Simulation summary

clean Ru(0001) surface, surface Ru atom (bonded to H and 9 Ru; level with the adsorbate-free surface's top heavy atom) beside intact adsorbed Mo(NtBu)2(NMe2)2, 0.63 nm⁻² coverage by r²SCAN on r²SCAN+rVV10 geometries (remark: partly dissociated, with a bond stretched by over 18%) => Bader charge of Ru (ground state) -0.01 e, Bader charge of Ru (with the core hole, counting its charge) -0.29 e
ordered Hf$_{0.5}$Zr$_{0.5}$O$_{2}$ [Pc, monoclinic], $\mathrm{Ga_{Hf}}$–$\mathrm{Al_{Zr}}$ center, polar orthorhombic, layer-by-layer Hf/Zr ordering on (001), defect charge -2 by r2SCAN (remark: such values missed their lab check) => initial-state O 1s binding-energy shift from the perfect crystal (one atom 4.4 Å from the defect's centre) -0.77 eV